Relaxed structures from a DFT study of randomly placed Ni atoms on Cu sites in CuAl2 (I4/mcm); 6.2 per 100 lattice sites, or 19% of the Cu sites

They can include metastable forms, forms that only their symmetry keeps from distorting, and reference structures, such as a clean host or a free molecule. Many lattices were held, and may come from another functional. Learned potentials proposed many of the starting structures, and made any amorphous part.

A periodic cell (140 Al, 57 Cu and 13 Ni atoms), relaxed in PBEsol with the lattice free:
210
Lattice="-11.9556 -5.9535 4.741 -6.0066 11.9246 -4.7907 -3.0355 -8.9813 -12.031" pbc="T T T"
Ni -9.05 2.946 -15.623
Al -10.011 0.929 -14.5
Al -8.073 -1.002 -14.414
Ni -9.03 -2.993 -13.219
Cu -11.992 -0.01 -13.235
Cu -9.051 2.902 -13.225
Al -15.958 -0.962 -12.051
Al -4.006 -6.955 -11.987
Al -14.008 -5.058 -12.04
Al -8.042 -5.024 -12.033
Al -17.077 -3.984 -12.038
Al -11.038 -3.975 -12.049
Al -5.105 -3.988 -12.021
Al -19.01 -2.077 -12.045
Al -12.946 -2.021 -12.011
Al -7.015 -2.037 -12.018
Al -9.991 -1.003 -12.018
Al -14.005 0.912 -12.016
Al -8.058 0.929 -11.951
Al -11.04 1.979 -11.962
Al -7.033 3.868 -11.995
Al -9.957 4.918 -11.993
Ni -18.03 -5.998 -10.88
Ni -11.997 -5.98 -10.881
Cu -9.028 -8.965 -10.84
Ni -6.017 -5.98 -10.836
Cu -14.995 -3.016 -10.85
Cu -9.024 -3.033 -10.817
Ni -6.031 -0.051 -10.813
Ni -12.003 -0.034 -10.838
Ni -9.025 2.946 -10.816
Al -9.967 -11.012 -9.657
Al -6.95 -9.958 -9.678
Al -12.96 -9.91 -9.672
Al -17.073 -7.973 -9.716
Al -5.049 -8.009 -9.695
Al -11.094 -7.945 -9.654
Al -13.974 -6.875 -9.672
Al -8.018 -6.909 -9.67
Al -16.013 -5.062 -9.702
Al -18.993 -3.979 -9.736
Al -12.914 -4.026 -9.658
Al -6.954 -4.005 -9.655
Al -17.052 -2.069 -9.667
Al -11.075 -2.024 -9.651
Al -20.074 -1.023 -9.697
Al -14.01 -0.954 -9.671
Al -15.962 0.923 -9.666
Al -9.979 0.932 -9.672
Al -12.933 1.979 -9.672
Al -6.99 1.988 -9.661
Al -8.079 4.94 -9.651
Al -10.045 -5.085 -9.637
Al -3.996 -5.018 -9.647
Al -5.058 -2.043 -9.624
Al -8.023 -0.97 -9.64
Al -11.027 3.917 -9.615
Cu -12.016 -11.966 -8.464
Cu -8.997 -8.974 -8.462
Cu -15.028 -8.928 -8.487
Cu -18.026 -5.964 -8.478
Cu -15 -3.017 -8.471
Cu -9.006 -3.018 -8.45
Cu -18.025 -0.051 -8.473
Cu -14.977 2.951 -8.457
Ni -12.008 -5.986 -8.434
Cu -5.988 -6.018 -8.428
Cu -11.985 -0.017 -8.43
Cu -6.025 -0.015 -8.411
Cu -8.985 2.94 -8.412
Cu -6.03 5.937 -8.437
Al -14.048 -10.986 -7.293
Al -11.052 -9.911 -7.266
Al -12.946 -7.976 -7.302
Al -6.965 -8.028 -7.257
Al -16.006 -6.898 -7.26
Al -10.001 -6.918 -7.277
Al -14.004 -5.059 -7.284
Al -2.112 -5.016 -7.263
Al -11.064 -3.994 -7.264
Al -5.024 -3.939 -7.27
Al -12.95 -2.058 -7.254
Al -15.953 -0.973 -7.283
Al -17.034 2.016 -7.278
Al -12.92 3.95 -7.262
Al -8.041 -5.048 -7.244
Al -17.056 -3.988 -7.242
Al -6.972 -2.067 -7.224
Al -9.948 -0.982 -7.234
Al -3.956 -1.022 -7.245
Al -14.036 0.927 -7.245
Al -8.046 0.927 -7.203
Al -11.033 2.016 -7.215
Al -5.067 2.017 -7.205
Al -6.942 3.966 -7.183
Al -9.987 5.022 -7.241
Al -8.008 6.878 -7.186
Cu -12.009 -11.936 -6.068
Cu -14.989 -8.946 -6.111
Cu -9.001 -8.942 -6.065
Cu -5.991 -5.981 -6.055
Cu -14.984 -3.014 -6.074
Cu -17.999 -0.007 -6.086
Cu -14.976 2.977 -6.055
Cu -12.007 -5.997 -6.027
Cu -9.002 -3.027 -6.04
Cu -3.032 -3.024 -6.001
Cu -11.986 -0.019 -6.038
Cu -5.988 -0.033 -6.022
Cu -8.992 2.986 -6.027
Cu -11.979 5.958 -6.001
Ni -6.002 5.985 -6.002
Cu -9.011 8.941 -6.016
Al -12.999 -9.895 -4.859
Al -15.982 -5.046 -4.9
Al -17.028 -2.051 -4.885
Al -14.033 -0.961 -4.852
Al -15.942 0.937 -4.883
Al -18.938 2.02 -4.878
Al -17.025 3.921 -4.856
Al -11.033 -8.03 -4.841
Al -14.065 -6.968 -4.833
Al -7.992 -6.915 -4.818
Al -3.992 -5.062 -4.797
Al -9.95 -5.045 -4.831
Al -6.931 -3.992 -4.814
Al -12.955 -3.945 -4.843
Al -11.032 -2.056 -4.835
Al -5.055 -2.054 -4.806
Al -8.038 -0.971 -4.828
Al -2.065 -0.972 -4.809
Al -9.934 0.943 -4.833
Al -3.959 0.946 -4.805
Al -12.941 2.028 -4.844
Al -6.933 2.029 -4.822
Al -11.022 3.923 -4.816
Al -5.066 3.982 -4.838
Al -14.031 5.007 -4.826
Al -8.003 5.039 -4.846
Al -9.932 6.946 -4.774
Al -6.982 7.984 -4.807
Ni -15 -8.974 -3.694
Cu -12 -5.984 -3.653
Cu -14.996 -2.989 -3.666
Ni -5.979 -5.998 -3.642
Cu -8.985 -3.002 -3.637
Cu -3 -3.015 -3.609
Cu -11.978 -0.002 -3.638
Cu -5.99 -0.004 -3.613
Cu -14.991 2.965 -3.646
Cu -8.956 2.999 -3.631
Cu -3.023 3.011 -3.608
Cu -11.985 5.96 -3.611
Cu -5.999 5.97 -3.6
Ni -8.985 8.928 -3.605
Al -12.987 -8.046 -2.496
Al -9.935 -6.916 -2.457
Al -7.982 -5.053 -2.465
Al -14.043 -5.023 -2.454
Al -5.061 -3.985 -2.452
Al -12.94 -2.027 -2.451
Al -17.044 1.995 -2.45
Al -15.941 5.025 -2.462
Al -11.036 -3.938 -2.445
Al -6.938 -2.041 -2.423
Al -0.968 -2.038 -2.416
Al -3.953 -0.956 -2.408
Al -15.969 -0.918 -2.448
Al -9.929 -0.947 -2.434
Al -14.02 0.946 -2.444
Al -8.017 0.949 -2.43
Al -2.054 0.957 -2.418
Al -11.021 2.049 -2.446
Al -5.046 2.033 -2.404
Al -12.942 3.939 -2.422
Al -6.915 3.986 -2.378
Al -9.929 5.034 -2.425
Al -3.999 5.047 -2.359
Al -14.02 6.91 -2.407
Al -7.999 6.946 -2.393
Al -10.984 8.02 -2.429
Cu -11.988 -5.986 -1.264
Cu -14.976 -2.972 -1.262
Cu -14.996 3.006 -1.256
Cu -8.98 -3.001 -1.24
Cu -11.961 0.033 -1.233
Cu -5.973 -0.004 -1.197
Cu -8.972 2.995 -1.248
Cu -2.987 2.983 -1.217
Cu -11.962 5.975 -1.206
Al -12.926 -3.918 -0.069
Al -14.018 -0.918 -0.06
Al -15.952 0.992 -0.061
Al -9.94 -5.023 -0.049
Al -6.936 -3.927 -0.023
Al -4.989 -2.051 0.014
Al -11.018 -2.014 -0.038
Al -2.037 -0.971 0.034
Al -8.028 -0.948 -0.027
Al -9.91 1.003 -0.018
Al -3.927 0.996 0.022
Al -12.978 2.083 -0.023
Al -6.964 2.06 -0.002
Al -17.007 3.957 -0.005
Cu -11.982 -5.958 1.143
Cu -8.979 -2.981 1.162
Cu -11.966 0.044 1.16
Al -12.923 -1.998 2.334
Al -11.027 -3.918 2.351
Cu -11.982 -5.96 3.542

A periodic cell (140 Al, 57 Cu and 13 Ni atoms), relaxed in PBEsol with the lattice free:
210
Lattice="-2.9715 -3.0498 -12.037 -2.9903 -14.9958 2.3493 -14.8613 2.993 2.4224" pbc="T T T"
Cu -2.979 -3.039 -10.853
Cu -5.938 -6.056 -10.831
Cu -8.908 -3.042 -10.825
Al -6.935 -15.986 -9.711
Al -7.967 -13.022 -9.666
Al -9.849 -11.057 -9.684
Al -6.92 -10.014 -9.661
Al -10.907 -8.111 -9.666
Al -4.935 -8.131 -9.657
Al -7.994 -7.041 -9.665
Al -10.961 -2.057 -9.659
Al -13.878 -1.004 -9.661
Al -9.856 -5.081 -9.617
Al -3.893 -5.054 -9.607
Al -12.841 -4.006 -9.619
Al -6.895 -4.01 -9.623
Al -4.965 -2.11 -9.598
Cu -8.913 -15.066 -8.457
Cu -11.891 -12.06 -8.469
Ni -5.951 -12.018 -8.471
Ni -17.85 -6.063 -8.463
Cu -8.921 -9.051 -8.433
Cu -14.886 -9.033 -8.446
Cu -11.887 -6.055 -8.437
Cu -5.942 -6.063 -8.443
Cu -14.868 -3.031 -8.413
Cu -8.934 -3.022 -8.426
Ni -2.979 -3.034 -8.43
Al -10.953 -15.988 -7.264
Al -5.047 -16.025 -7.267
Al -18.797 -14.106 -7.262
Al -12.89 -14.11 -7.307
Al -6.875 -14.021 -7.29
Al -15.806 -13.045 -7.301
Al -9.872 -12.995 -7.26
Al -13.939 -11.082 -7.256
Al -7.931 -11.102 -7.278
Al -16.917 -10.015 -7.258
Al -10.962 -10.01 -7.251
Al -4.952 -9.991 -7.28
Al -4.963 -3.974 -7.262
Al -19.888 -11.048 -7.222
Al -12.856 -8.087 -7.235
Al -6.891 -8.084 -7.232
Al -18.793 -8.037 -7.223
Al -3.889 -7.078 -7.246
Al -15.901 -6.965 -7.247
Al -9.868 -7.001 -7.225
Al -13.93 -5.095 -7.226
Al -7.966 -5.082 -7.233
Al -16.943 -4.085 -7.241
Al -10.957 -3.994 -7.225
Al -12.832 -2.056 -7.182
Al -6.887 -2.079 -7.22
Al -15.85 -0.982 -7.19
Al -9.897 -0.971 -7.184
Cu -14.882 -15.049 -6.067
Cu -8.912 -15.029 -6.069
Cu -17.848 -12.074 -6.054
Cu -11.926 -12.062 -6.063
Cu -5.938 -12.005 -6.049
Cu -8.927 -9.05 -6.042
Cu -14.902 -9.022 -6.043
Ni -17.849 -6.052 -6.034
Cu -11.896 -6.044 -6.027
Cu -5.911 -6.019 -6.042
Cu -14.9 -3.058 -6.026
Cu -8.918 -3.03 -6.023
Cu -2.965 -3.01 -6.014
Ni -11.893 -0.043 -6.007
Al -6.871 -16.012 -4.901
Al -10.945 -14.085 -4.863
Al -5.004 -14.056 -4.875
Al -7.974 -12.982 -4.861
Al -15.831 -11.071 -4.856
Al -3.905 -11.025 -4.86
Al -18.818 -9.973 -4.883
Al -12.857 -9.994 -4.855
Al -4.971 -8.077 -4.859
Al -16.872 -14.107 -4.833
Al -13.965 -13.026 -4.829
Al -9.879 -11.082 -4.841
Al -6.897 -9.977 -4.837
Al -10.96 -8.077 -4.82
Al -16.939 -8 -4.823
Al -13.934 -6.976 -4.832
Al -7.975 -6.979 -4.844
Al -15.904 -5.113 -4.822
Al -9.867 -5.066 -4.822
Al -3.897 -5.015 -4.79
Al -12.857 -3.988 -4.828
Al -6.884 -3.97 -4.846
Al -4.946 -2.073 -4.774
Al -16.931 -2.044 -4.838
Al -10.971 -2.04 -4.831
Al -13.885 -0.976 -4.831
Al -7.957 -0.973 -4.825
Al -15.844 0.894 -4.845
Cu -8.895 -15.046 -3.662
Cu -17.857 -12.034 -3.661
Cu -11.907 -12.039 -3.658
Cu -5.928 -12.023 -3.65
Cu -14.888 -9.017 -3.641
Cu -8.923 -9.024 -3.632
Cu -2.992 -9.02 -3.607
Ni -17.855 -6.036 -3.601
Cu -11.892 -6.006 -3.617
Cu -5.956 -6.01 -3.64
Cu -14.899 -3.013 -3.635
Cu -8.912 -3.002 -3.629
Ni -2.974 -3.001 -3.6
Cu -11.894 -0.035 -3.574
Al -12.896 -14.097 -2.474
Al -6.896 -14.056 -2.462
Al -15.807 -13.031 -2.475
Al -9.867 -12.984 -2.467
Al -13.937 -11.072 -2.45
Al -16.915 -9.997 -2.452
Al -2.056 -5.01 -2.456
Al -0.969 -2.038 -2.451
Al -4.999 -15.987 -2.406
Al -3.912 -13.032 -2.436
Al -7.978 -11.061 -2.432
Al -10.959 -9.982 -2.44
Al -5.021 -9.97 -2.423
Al -12.85 -8.07 -2.427
Al -6.902 -8.046 -2.438
Al -15.86 -6.963 -2.433
Al -9.858 -6.969 -2.418
Al -3.925 -6.965 -2.423
Al -13.932 -5.068 -2.432
Al -7.989 -5.005 -2.403
Al -16.931 -4.024 -2.442
Al -10.904 -3.947 -2.387
Al -4.965 -3.936 -2.443
Al -12.852 -2.074 -2.411
Al -6.901 -2.035 -2.357
Al -15.841 -0.957 -2.381
Al -9.835 -1.005 -2.37
Al -3.929 -0.986 -2.388
Al -13.928 0.966 -2.356
Cu -8.923 -15.012 -1.26
Cu -17.858 -12.064 -1.268
Cu -11.901 -12.052 -1.254
Cu -5.958 -12.018 -1.251
Cu -14.896 -9.037 -1.232
Cu -8.909 -9.011 -1.216
Cu -2.998 -9.004 -1.21
Cu -11.896 -6.022 -1.215
Cu -5.946 -5.995 -1.249
Cu -14.892 -3.032 -1.236
Ni -8.899 -3.011 -1.205
Cu -2.957 -3.021 -1.183
Cu -11.872 -0.021 -1.182
Ni -5.923 -0.006 -1.197
Al -5.002 -14.039 -0.052
Al -12.85 -9.979 -0.05
Al -7.938 -0.982 -0.05
Al -10.903 -14.076 -0.03
Al -13.932 -12.98 -0.045
Al -7.96 -12.985 0.007
Al -15.87 -11.095 -0.015
Al -9.871 -11.055 -0.046
Al -3.968 -11.065 0
Al -6.869 -10.005 -0.001
Al -16.912 -8.073 -0.002
Al -10.951 -8.055 -0.015
Al -5.037 -7.998 0
Al -13.93 -6.985 -0.022
Al -7.944 -6.941 0.002
Al -2.003 -6.932 -0.017
Al -15.817 -5.071 -0.016
Al -3.971 -5.062 0.023
Al -9.843 -5.014 -0.035
Al -12.842 -3.958 -0.039
Al -6.896 -3.974 -0.014
Al -0.93 -3.997 0.006
Al -10.895 -2.074 -0.019
Al -5.009 -2.004 -0.011
Al -13.92 -0.974 -0.018
Al -2.03 -0.973 0.011
Al -9.833 0.969 0.035
Cu -11.899 -12.019 1.139
Ni -17.86 -12.023 1.164
Ni -5.944 -12.012 1.165
Cu -14.871 -9.034 1.177
Cu -8.93 -9.01 1.181
Cu -2.976 -8.989 1.164
Cu -11.902 -5.989 1.184
Ni -5.951 -5.991 1.182
Cu -14.884 -3.008 1.156
Cu -8.902 -2.991 1.207
Cu -11.897 -0.026 1.21
Al -6.916 -14.025 2.311
Al -15.859 -12.95 2.339
Al -7.934 -11.066 2.349
Al -16.931 -10.013 2.336
Al -9.884 -12.973 2.352
Al -13.892 -11.083 2.386
Al -10.98 -9.998 2.379
Al -12.85 -8.046 2.386
Al -15.814 -6.973 2.386
Al -9.876 -6.951 2.385
Al -13.95 -5.006 2.4
Al -10.953 -3.945 2.395
Al -12.886 -2.062 2.415
Al -13.913 0.946 2.417
Cu -17.86 -12.028 3.573
Ni -11.894 -12.01 3.553
Cu -14.907 -9.023 3.577

A periodic cell (140 Al, 57 Cu and 13 Ni atoms), relaxed in PBEsol with the lattice free:
210
Lattice="12.0094 -6.0095 -0.0026 -2.9642 -8.9325 11.9895 -2.9623 -8.9392 -11.9942" pbc="T T T"
Cu -2.95 -8.948 -10.796
Al 7.012 -14.001 -9.609
Al 3.977 -12.923 -9.628
Al 2.05 -11 -9.564
Al -0.884 -9.941 -9.579
Cu 3.052 -14.922 -8.379
Ni 0.049 -11.956 -8.398
Cu 6.031 -11.963 -8.405
Cu -2.959 -8.954 -8.403
Cu 3.029 -8.956 -8.393
Al 7.007 -15.894 -7.211
Al 5.095 -13.974 -7.197
Al -0.922 -13.94 -7.192
Al 2.044 -12.863 -7.214
Al 8.088 -12.918 -7.216
Al -1.952 -10.997 -7.231
Al 4 -10.993 -7.199
Al 0.965 -9.937 -7.222
Al 7.022 -9.912 -7.246
Al -0.907 -7.959 -7.226
Cu 6.075 -17.913 -6.013
Cu 3.074 -14.89 -5.992
Cu 0.039 -11.92 -5.973
Cu 6.074 -11.943 -6.013
Cu -2.964 -8.955 -6.017
Cu 3.034 -8.945 -6.009
Cu -0.025 -5.961 -5.973
Al 7.038 -19.94 -4.81
Al 8.079 -16.962 -4.759
Al 2.11 -16.944 -4.808
Al 5.128 -15.919 -4.787
Al -0.938 -15.83 -4.836
Al 1.017 -13.964 -4.793
Al 7.022 -13.965 -4.758
Al -2.024 -12.909 -4.822
Al 4.055 -12.859 -4.777
Al 2.084 -10.986 -4.795
Al 5.098 -9.951 -4.776
Al -0.967 -9.877 -4.766
Al 0.984 -8.004 -4.792
Al 7.021 -8.047 -4.771
Al -2.054 -6.957 -4.771
Al 3.984 -6.926 -4.802
Al -0.997 -3.918 -4.764
Al 8.058 -10.997 -4.745
Ni 6.045 -17.931 -3.61
Ni 9.037 -14.962 -3.605
Cu -2.947 -14.912 -3.589
Cu 3.066 -14.918 -3.618
Ni 6.047 -11.953 -3.591
Cu 0.04 -11.944 -3.592
Cu 3.035 -8.957 -3.605
Ni 9.018 -8.985 -3.62
Cu -0.005 -5.965 -3.592
Al 7.016 -15.91 -2.464
Al 8.069 -12.937 -2.459
Al 5.134 -19.903 -2.429
Al 2.111 -18.843 -2.386
Al -1.972 -16.935 -2.393
Al 4.043 -16.937 -2.418
Al -4.996 -15.854 -2.406
Al 1.066 -15.842 -2.38
Al -0.904 -13.965 -2.393
Al 5.087 -13.96 -2.408
Al 2.12 -12.916 -2.38
Al -3.955 -12.845 -2.437
Al 4.045 -11.006 -2.43
Al -2.023 -10.943 -2.415
Al 9.928 -10.942 -2.392
Al 0.991 -9.895 -2.401
Al 7.039 -9.922 -2.42
Al 10.971 -8.084 -2.397
Al -0.978 -8.021 -2.424
Al 5.074 -8.021 -2.411
Al 8.101 -7.036 -2.399
Al 2.058 -6.917 -2.401
Al 3.99 -5.035 -2.415
Al 0.957 -3.925 -2.404
Cu 3.086 -20.9 -1.2
Cu 0.073 -17.886 -1.199
Cu 6.062 -17.901 -1.199
Cu -2.957 -14.884 -1.208
Ni 3.08 -14.923 -1.217
Cu 9.021 -14.942 -1.198
Cu 0.041 -11.924 -1.202
Cu 6.064 -11.945 -1.199
Cu 3.042 -8.953 -1.205
Ni 8.996 -8.988 -1.178
Cu -0.009 -5.975 -1.212
Cu 6.041 -5.999 -1.22
Cu 3.025 -3.011 -1.203
Al 5.126 -21.852 -0.01
Al 1.033 -19.919 0.006
Al 7.022 -19.94 -0.016
Al 4.015 -18.86 -0.007
Al -1.965 -18.829 -0.01
Al 8.093 -16.972 0.001
Al -3.893 -16.932 -0.013
Al 2.131 -16.913 -0.037
Al 5.063 -15.853 -0.05
Al -0.897 -15.844 -0.002
Al 1.065 -13.989 -0.041
Al 7.007 -13.985 0.012
Al -1.995 -12.864 -0.005
Al 3.986 -12.935 -0.041
Al 2.091 -10.993 0.001
Al 8.086 -10.966 -0.011
Al -0.925 -9.901 0.012
Al 5.074 -9.914 -0.001
Al 0.981 -8.001 -0.007
Al 6.996 -8.005 0.015
Al 9.95 -6.99 -0.024
Al -2.033 -6.909 0.004
Al 4.024 -6.906 0.023
Al 8.028 -5.064 0.033
Al 2.053 -5.036 -0.02
Al 5.089 -3.994 0.012
Al -0.989 -3.905 -0.023
Al 0.969 -2.048 -0.007
Cu 3.093 -20.882 1.199
Cu 0.066 -17.869 1.21
Cu 6.051 -17.9 1.18
Cu 9.033 -14.955 1.207
Cu -2.954 -14.887 1.184
Cu 3.069 -14.94 1.198
Cu 0.059 -11.975 1.202
Cu 6.026 -11.965 1.187
Cu 3.03 -8.955 1.198
Cu 9.018 -8.975 1.226
Ni 6.018 -5.986 1.197
Cu 0.013 -5.942 1.189
Cu 3.026 -3 1.179
Al 5.136 -19.908 2.409
Al 2.111 -18.843 2.392
Al -2.004 -16.891 2.426
Al 4.037 -16.938 2.45
Al 6.985 -15.913 2.421
Al -4.95 -15.83 2.416
Al 1.058 -15.836 2.431
Al -0.948 -13.987 2.429
Al 5.054 -13.991 2.423
Al -3.922 -12.869 2.439
Al 2.117 -12.93 2.427
Al 8.077 -12.905 2.395
Al -1.991 -10.972 2.406
Al 3.99 -10.984 2.391
Al 9.99 -11.013 2.393
Al 0.992 -9.906 2.392
Al 6.969 -9.919 2.401
Al 11.066 -8.056 2.4
Al -0.925 -7.998 2.395
Al 5.085 -7.968 2.372
Al 2.066 -6.916 2.38
Al 8.014 -6.922 2.387
Al 3.998 -5.015 2.397
Al 1.022 -3.923 2.411
Ni 6.062 -17.911 3.582
Ni -2.951 -14.895 3.598
Ni 3.067 -14.914 3.601
Cu 9.04 -14.925 3.608
Cu 0.054 -11.936 3.591
Cu 6.032 -11.944 3.579
Cu 9.017 -8.993 3.605
Cu 3.04 -8.945 3.6
Cu 0.025 -5.963 3.577
Al 7.037 -19.935 4.727
Al 5.092 -15.899 4.74
Al 8.058 -16.99 4.759
Al 2.128 -16.918 4.774
Al -0.952 -15.827 4.773
Al 1.06 -14.001 4.775
Al 6.978 -13.947 4.826
Al -2.026 -12.907 4.774
Al 4.016 -12.908 4.802
Al 2.085 -10.988 4.796
Al 8.031 -11.032 4.823
Al -0.915 -9.896 4.8
Al 5.095 -9.947 4.828
Al 0.966 -7.954 4.823
Al 6.98 -8.011 4.808
Al -1.984 -6.879 4.824
Al 3.974 -6.914 4.807
Al -0.923 -3.96 4.824
Cu 6.051 -17.939 5.976
Cu 9.026 -14.966 5.992
Cu 3.086 -14.946 6.008
Cu 0.033 -11.965 5.978
Ni 6.033 -11.948 5.996
Cu 3.032 -8.953 5.995
Ni 0.015 -5.952 5.992
Al 6.982 -15.932 7.209
Al -0.918 -13.966 7.201
Al 5.124 -13.935 7.17
Al 2.094 -12.886 7.186
Al 8.045 -12.889 7.163
Al -2.001 -10.984 7.182
Al 4.033 -11.008 7.169
Al 0.983 -9.899 7.182
Al 7.002 -9.933 7.187
Al -0.914 -7.959 7.159
Cu 3.09 -14.918 8.389
Cu 9.04 -14.948 8.38
Cu 0.052 -11.93 8.386
Cu 6.042 -11.937 8.411
Cu 3.035 -8.933 8.389
Al 6.996 -13.991 9.593
Al 4.003 -12.885 9.598
Al 2.088 -10.975 9.585
Al -0.921 -9.892 9.579
Cu -2.97 -8.958 10.78
